Calculated properties

## triclinic Nb₈Li₇O₂₄ in P1
r2SCAN meta-GGA results
elastic constant (C11): 189 GPa
elastic constant (C12): 52.4 GPa
elastic constant (C13): 65.9 GPa
elastic constant (C22): 193 GPa
elastic constant (C23): 72.5 GPa
elastic constant (C33): 228 GPa

## orthorhombic ZrAlBa₂S₅ in Cmc2₁
r²SCAN+rVV10 results
electrons per atom (filled shells, Ba 5p): 6.0
band centre from the Fermi level (filled shells, Ba 5p): -14.23 eV
electrons per atom (filled shells, Al 3p): 1.7
electrons per atom (filled shells, Zr 4d): 2.8
electrons per atom (filled shells, S 3p): 5.0
band centre from the Fermi level (filled shells, S 3p): -4.49 eV

## tetragonal Co₄La₈Ba in I4/m
r2SCAN meta-GGA results
nearest neighbours (La–Co): 2.63 Å
nearest neighbours (Ba–La): 4.08 Å

## HfRh8Sb2 in Immm
r2SCAN meta-GGA results
permittivity at 633 nm (ε1): -1.6
permittivity at 633 nm (ε2): 28

## Rb2Pu2SnSe6 in C2/m
r²SCAN+rVV10 results
field gradient Vzz (Rb): -4.71 ×10²¹ V/m²
field gradient's asymmetry (Rb): 0.08
quadrupole coupling size (Rb): 15.2 MHz
highest NQR line (Rb): 7.62 MHz
field gradient Vzz (Sn): -3.47 ×10²¹ V/m²
field gradient's asymmetry (Sn): 0.60

## PbSe in Cm
r²SCAN+rVV10 results
formation energy: -0.6 eV per atom
expt.: PbSe (Fm-3m): formation enthalpy -102.9 kJ/mol (298 K)

## tetragonal Pd₉Mg₂Sb in P4/mmm
r2SCAN meta-GGA results
colour CIELAB (L*): 83
colour CIELAB (a*): 1
colour CIELAB (b*): 0.00
colour CIELAB (C*): 1

## orthorhombic Al₂Pt in Pnma
r2SCAN meta-GGA results
reflectance (450 nm): 47 %
reflectance (550 nm): 46 %
reflectance (633 nm): 48 %
reflectance (650 nm): 48 %

## tetragonal IrRb₂Br₂Cl₄ in I4/mmm
r²SCAN+rVV10 results
absorption of a small sphere in water (400 to 700 nm): 1.3 μm²/μm³
absorption of a small sphere in water (700 to 1350 nm): 2.3 μm²/μm³

## orthorhombic AlLu₃O₆ in Cmc2₁
r²SCAN shifted to the HSE06 gap results
refractive index at long wavelengths: 1.91
electronic permittivity: 3.64
refractive index at 589 nm: 1.93
birefringence at long wavelengths: 0.017
birefringence at 589 nm: 0.018
Abbe number: 54

## ScTi5Ru6 in Immm
r2SCAN meta-GGA results
mean Bader basin volume (Sc): 9.3 Å³
mean Bader basin volume (Ti): 9.3 Å³
mean Bader basin volume (Ru): 20.1 Å³

## In3CrO6 in P21/c
r²SCAN+U results
electron mass (along b): 0.26 m_e
electron mass (at 16° from c): 0.27 m_e
electron mass (at 16° from the normal to the bc plane): 0.29 m_e

## tetragonal AuSr₂Ge in P4/mmm
r2SCAN meta-GGA results
electrons per atom (filled shells, Au 5d): 9.9
band centre from the Fermi level (filled shells, Au 5d): -4.27 eV
electrons per atom (filled shells, Ge 4s): 1.8
band centre from the Fermi level (filled shells, Ge 4s): -7.67 eV
electrons per atom (filled shells, Ge 4p): 3.8
band centre from the Fermi level (filled shells, Ge 4p): -1.20 eV

## Ca2OClF in C2/m
r2SCAN meta-GGA results
electron mass (along [10−1]): 0.51 m_e
electron mass (along b): 0.53 m_e
electron mass (at 21° from the normal to the ab plane): 0.58 m_e

## cubic Co₄N in Pm-3m
r2SCAN meta-GGA results
permittivity at 633 nm (ε1): -3.4
permittivity at 633 nm (ε2): 20

## SrSc2Pt2 in I4/mmm
r2SCAN meta-GGA results
mean Bader charge (Sr): 1.37 e
mean Bader charge (Sc): 1.49 e
mean Bader charge (Pt): -2.17 e

## CaLa2Au6 in P6/mmm
r2SCAN meta-GGA results
states at the Fermi level: 0.69 per eV per atom

## LiTlCdBr4 in P21/m
r²SCAN+rVV10 results
formation energy: -1.2 eV per atom

## monoclinic SnCdAg₂SeS₃ in Cm
r²SCAN+rVV10 results
bulk modulus: 58 GPa

## orthorhombic BiZnCa₂Sb in Cmc2₁
r²SCAN+rVV10 results
shear modulus: 26.1 GPa
Young's modulus: 64.4 GPa
Poisson ratio: 0.24
density: 5.59 g/cm³
hydrostatic bulk modulus: 38.1 GPa
universal anisotropy index: 0.74

## ScTi2AlC in P4/mmm
r2SCAN meta-GGA results
colour CIELAB (L*): 77
colour CIELAB (a*): -1
colour CIELAB (b*): -2
colour CIELAB (C*): 3

## monoclinic GaInAg₂Te₂Se₂ in C2
r²SCAN+rVV10 results
elastic constant (C46): 0.0 GPa

## tetragonal CoFe₂Mn in I4/mmm
r2SCAN meta-GGA results
states at the Fermi level per eV per atom of its element (Mn 3d): 0.35
states at the Fermi level per eV per atom of its element (Fe 3d): 0.48
states at the Fermi level per eV per atom of its element (Co 3d): 0.44

## SrPdZrTe3 in P21/m
r²SCAN+rVV10 results
permittivity at 633 nm (ε1): 13
permittivity at 633 nm (ε2): 10